* Sb5AlN3P3 (P3m1): TM calculated band gap 0.00 eV
* GaIn4P2Sb3 (R3m), -1% biaxial strain in the (0001) plane: GGA-PBEsol energy relative to the unstrained cell 2.007 meV/atom, mean in-plane stress, positive in tension -1.102 GPa
* Zn7Pd (Fm-3m): PET-OMAD-S (machine-learned potential) (remark: without LO-TO splitting) highest zone-center phonon 224 cm-1
* Ni5Au (P4/mmm): r²SCAN volume 11.8 Å³/atom
* RbTaF6 (Fm-3m), -1% uniaxial strain along [001]: GGA-PBEsol volume 25.9 Å³/atom
* Ca4Sr2TeSe5 (C2): GW (G0W0 from r2SCAN) calculated band gap 3.65 eV
* La3FeSn (P4mm): GGA-PBEsol calculated band gap 0.00 eV
* LaH2Br (R-3m): r2SCAN+D3(BJ) (remark: without LO-TO splitting) highest zone-center phonon 1094 cm-1